DFT results

Crystal	Symmetry	Theory	net magnetization [μB/atom]
Au2 Cd3 Hg2 Rh2	Cmmm	DFT-PBEsol	0.0
O3 V2	Ia-3	DFT-HSE06	0.0